Simulation summary

Formula; Space group; Case; Theory; Result; measured
Ta12LiO12; Pmm2, no. 25; -; DFT (r2SCAN); enthalpy of formation -1.95 eV/atom; -
SnIr5ScB3; Pmc21, no. 26; -; DFT (r2SCAN); enthalpy of formation -0.45 eV/atom; -
GdCu3O3; P2/c; -; DFT (r2SCAN); "max. atomic moment 6.84 μ_B; energy of the lowest non-ferromagnetic order relative to the ferromagnetic state -5 meV per magnetic atom"; -
IrRuO5; C2221, no. 20; -; r²SCAN+rVV10; magnetization M 0.00 Bohr magnetons per atom; -
TaHfTbN4; Pbca, no. 61; -; DFT (r2SCAN); cell volume per atom 12.3 Å3/atom; -
FeMn; Pm-3m, no. 221; -; DFT (r2SCAN); "max. atomic moment 3.26 μ_B; saturation magnetization 0.00 T; abs(P(E_F)) 0.00 %; energy of the lowest non-ferromagnetic order relative to the ferromagnetic state -123 meV per magnetic atom"; -
ordered In0.5Ga1.5O3; Cm, no. 8; -; hybrid DFT (HSE06); theoretical E_g 3.35 eV; In0.5Ga1.5O3 (alloy): band gap = 4.55 eV (film)
Nb2VMn6; P1; -; DFT (r2SCAN); K_0 96 GPa; -
Cu2Se3; P2/m, no. 10; -; r²SCAN+rVV10; cell volume per atom 19.8 Å3/atom; -
TiGaSc2O5; C2/m, no. 12; -; r²SCAN+U; cell volume per atom 13.3 Å3/atom; -
CuAl2SiTe6; P2/m; no spin; r²SCAN+rVV10; cell volume per atom 30.3 Å3/atom; -
RuFeMgSi; F-43m, no. 216; double counting: fixed, bands: r2scan, kelvin: 600; r²SCAN+DMFT at 600 K with a fixed double counting, paramagnetic; "E_g (DMFT, paramagnetic) 0.0 eV; largest screened local moment along one axis from paramagnetic DMFT 0.83 μ_B; maximum root-mean-square z component of the instantaneous local moment in DMFT 1.80 μ_B"; -
MnY4N5; Immm, no. 71; -; DFT (r2SCAN); enthalpy of formation -1.64 eV/atom; -
Fe4Nb2Hf2Ge3Si4; I4/mmm, no. 139; -; DFT (r2SCAN); K_0 166 GPa; -
TaB6; R-3m, no. 166; spin polarisation off; DFT (r2SCAN); cell volume per atom 8.2 Å3/atom; -
RuNiSr4O8; Cmmm, no. 65; -; DFT (r2SCAN); enthalpy of formation -2.35 eV/atom; -
SnZn3Ti2; I4/mmm, no. 139; -; DFT (r2SCAN); enthalpy of formation -0.27 eV/atom; -
PtScAs; F-43m, no. 216; -; r²SCAN+rVV10; "ρ 9.17 g/cm³; cohesive energy E_c 5.70 eV/atom; N(E_F) 0.00 per eV per atom"; -
VBaC; P2/c, no. 13; -; DFT (r2SCAN); enthalpy of formation -0.33 eV/atom; -
PtTa5C4; P63/mmc, no. 194; -; DFT (PBEsol); cell volume per atom 12.2 Å3/atom; -
Cu8Ca3O11; P2/m, no. 10; temperature: 300; PET-OMat, anharmonic (SCPH), on a structure that the potential relaxed and DFT didn't; "minimum static SCPH frequency in the supercell at 300 K with a machine-learning interatomic potential 19 cm⁻¹; SCPH static frequency of the lowest cell-doubling phonon at 300 K with an MLIP 19 cm⁻¹; lowest static optical phonon frequency at Γ, if that mode is polar (SCPH, ML potential, 300 K) 29 cm⁻¹; degree of anharmonicity at 300 K with zero-point vibrations included (SCPH, ML potential) 0.29; vibrational contribution to the free energy at 300 K by SCPH with a machine-learned force field (MLFF) 13.9 meV atom⁻¹; minimum T with no imaginary phonon modes (SCPH + MLIP) 0.0 K"; -
Mg2IrO4; C2221; -; DFT (r2SCAN); saturation magnetization 0.00 T; -
Zr2GeO6; P21/c, no. 14; -; DFT (r2SCAN); magnetization M 0.00 Bohr magnetons per atom; -
Li16Cu8V7O28(PO4); P1; -; r²SCAN+U; cell volume per atom 10.7 Å3/atom; -